- CaMo2O4 (Fd-3m), (100) facet, top layer a half-occupied layer of Mo, then 2 O, from the bulk band edges: r²SCAN+U electron affinity (EA) 1.1 eV
- Na2MgSn (P6_3/mmc), (10-11) facet, top layer Na, then NaMg, from the bulk band edges: r2SCAN meta-GGA electron affinity (EA) 2.6 eV